First-principles data

Formula  Symmetry  Case  Functional  Remark  Surface energy [J/m2]  expt.
L12 PtNi₃  Pm3̄m  (111) facet, 4.2 Å film  DFT (PBEsol)  -  2.1  -
Ti3Al  P63/mmc  (0001) surface, 4.6 Å film  DFT (PBE)  doubtful: it includes the strain energy of another functional's geometry  1.9  -
NbSiC₂  P3m1  (112̄0) facet, 9.7 Å film  DFT (PBEsol)  doubtful: it includes the strain energy of another functional's geometry  1.9  -
TiHfSi₂  P2₁/m  (010) facet, 5.5 Å film  SevenNet-0 (machine-learned potential)  -  1.9  -
In4AlP3Sb2  Cm  (010) surface, 6.4 Å film  SevenNet-0 (machine-learned potential)  -  0.4  -
CuTa  R3̄m  (112̄0) facet, 5.5 Å film  PET-MAD-S 1.6 (machine-learned potential)  -  2.0  -
ScLa₃Ge₃  P6̄m2  (112̄0) facet, 4.7 Å film  DFT (r2SCAN)  -  1.0  -
AlGaIn₃P₅  Imm2  (010) facet, 4.0 Å film  DFT (PBEsol)  -  0.6  -
Al₂GaTi₃  P2/m  (001) facet, 13.9 Å film  MACE-MPA-0 (machine-learned potential)  -  1.6  -
Sr  Im-3m  (110) surface, 6.6 Å film  SevenNet-l3i5 (machine-learned potential)  -  0.1  -
fluorite-type Al2Cu  Fm-3m  (110) surface, 6.1 Å film  DFT (PBE)  -  1.2  -
Sc4CdPb  P-6m2  (11-20) surface, 5.0 Å film  DFT (PBE)  doubtful: it includes the strain energy of another functional's geometry  1.1  -
NbVO₄  Imm2  (100) facet, 7.9 Å film  DFT (r2SCAN)  doubtful: it includes the strain energy of another functional's geometry  0.6  -
YAuS₂  P3m1  (112̄0) facet, 6.6 Å film  DFT (PBE)  doubtful: the cells may differ in a second way, such as a distortion that only some of them made, so their differences needn't come from the stated change  0.3  -
Ca2F3Cl  R3m  (11-20) surface, 5.9 Å film  PET-MAD-S 1.6 (machine-learned potential)  -  0.7  -
Cu₂CeGe₂  I4/mmm  (100) facet, 8.2 Å film  DFT (PBEsol)  -  1.6  -
Ni₃Pd₂  Immm  (001) facet, 6.8 Å film  MEAM (force field)  -  1.8  -
AlCo  R3̄m  (112̄0) facet, 6.7 Å film  DFT (PBEsol)  -  2.1  -
wurtzite InN  -  (101̄0) facet, 12.3 Å film  SevenNet-0 (machine-learned potential)  -  1.1  -
YScN₂  P4/mmm  (110) facet, 7.0 Å film  vdW-DF-C09  doubtful: it includes the strain energy of another functional's geometry  1.4  -
fcc Co  -  (111) facet, 10.0 Å film  PET-OMat-S (machine-learned potential)  -  2.1  Co (Fm-3m): mean surface energy 2.282 J/m² (high temperature, near melting point)
ZnPtCa₂  Amm2  (010) facet, 8.5 Å film  DFT (LDA)  doubtful: it includes the strain energy of another functional's geometry  0.8  -
β-TaNO  -  (010) facet, 7.5 Å film  AM05  doubtful: it includes the strain energy of another functional's geometry  3.2  -
TiSnS4  Imma  (110) surface, 10.2 Å film  DFT (r2SCAN)  doubtful: it includes the strain energy of another functional's geometry  0.3  -